DFT results

Cs$_{2}$NaAl$_{3}$F$_{12}$ (R$\bar{3}$m, #166); PBE; formation energy from the elements -3.35 eV per atom
IrAu3Zn4 (Im-3m); r2SCAN; formation energy from the elements -0.20 eV per atom
Eu$_{2}$SbI (R$\bar{3}$m, #166); r2SCAN+rVV10; formation energy from the elements -1.52 eV per atom
Li$_{4}$TiO$_{4}$ (Cmcm, #63); HSE06; formation energy from the elements -2.49 eV per atom
PdBeP (P$\bar{6}$2m, #189); r2SCAN; formation energy from the elements -0.08 eV per atom
Zn$_{2}$Ni$_{3}$MnO$_{8}$ (R$\bar{3}$m, #166); r2SCAN; formation energy from the elements -1.50 eV per atom
MnNiBeAl (F$\bar{4}$3m, #216); r2SCAN; formation energy from the elements -0.33 eV per atom
KBaCoF$_{6}$ (F$\bar{4}$3m, #216); r2SCAN+U; formation energy from the elements -3.11 eV per atom
Pr$_{2}$Ru$_{2}$I (P6$_{3}$/mmc, #194); r2SCAN; formation energy from the elements -0.66 eV per atom
La$_{2}$ZnO$_{2}$Cl$_{4}$ (P$\bar{4}$m2, #115); r2SCAN+rVV10; formation energy from the elements -2.82 eV per atom
Li$_{2}$ZrS$_{3}$ (C2/c, #15); r2SCAN; formation energy from the elements -1.71 eV per atom
HgPt$_{2}$S$_{3}$ (P$\bar{3}$m1, #164); r2SCAN; formation energy from the elements -0.45 eV per atom
KAgLa$_{2}$S$_{4}$ (Cmcm, #63); r2SCAN+D3; formation energy from the elements -1.93 eV per atom
CsInBiSb (C2/m); r2SCAN+rVV10; formation energy from the elements -0.43 eV per atom
LuSnGe (Cmcm, #63); r2SCAN; formation energy from the elements -0.56 eV per atom
KNaBe2N2 (Aea2); r2SCAN; formation energy from the elements -0.69 eV per atom
Na$_{3}$CoFeO$_{4}$ (C2, #5); r2SCAN; formation energy from the elements -1.55 eV per atom
(SCl$_{3}$)(PCl$_{6}$) (P3, #143); r2SCAN+D4; formation energy from the elements -0.48 eV per atom
Ba$_{2}$CuO$_{2}$Cl (R$\bar{3}$m, #166); r2SCAN; formation energy from the elements -2.36 eV per atom
Cs$_{4}$Au$_{2}$SbP (Amm2, #38); r2SCAN; formation energy from the elements -0.61 eV per atom
Ca$_{13}$Pt$_{2}$Cd$_{2}$ (Immm, #71); r2SCAN; formation energy from the elements -0.35 eV per atom
monoclinic SrNiHf2O6 (C2/m, monoclinic); r2SCAN+U; formation energy from the elements -3.14 eV per atom
Li6Mn3Sn5O16 (Pc); r2SCAN+U; formation energy from the elements -2.03 eV per atom
ZrBeC (P6$_{3}$/mmc, #194); PBE; formation energy from the elements -0.58 eV per atom